Computed values

We ran binary-encounter-Bethe (BEB) theory on Hartree-Fock orbitals with an ωB97M-V threshold on gaseous InO2 (name: indium dioxide) (remark: not checked against measurements) and found that its electron-impact total ionization cross section (TICS) at 10 eV is 0.0303 Å², its electron-impact total ionization cross section (TICS) at 12 eV is 0.352 Å², its electron-impact total ionization cross section (TICS) at 15 eV is 1.06 Å² and its electron-impact total ionization cross section (TICS) at 20 eV is 2.35 Å².